HSE06+BSE run on potassium uranate in #139 (remark: doubtful) finished: binding energy E_bind of the lowest momentum-direct exciton = 1.763 eV, first bright exciton energy EX = 3.223 eV
HSE06+BSE run on SrCdH4F8 in #22 finished: binding energy E_bind of the lowest momentum-direct exciton = 1.778 eV, first bright exciton energy EX = 6.320 eV, refractive index n at 589 nm with electron-hole interaction = 1.485
G0W0+BSE run on Sc2VAsO8 in #38, +2.25% biaxial strain in the (001) plane finished: binding energy E_bind of the lowest momentum-direct exciton = 1.226 eV, first bright exciton energy EX = 4.477 eV, R at 589 nm = 11.08 %, n at 589 nm = 1.998
HSE06+BSE run on delafossite cuprous aluminate in #166 (remark: doubtful: the reference from which the result counts may be unsound) finished: binding energy E_bind of the lowest momentum-direct exciton = 0.579 eV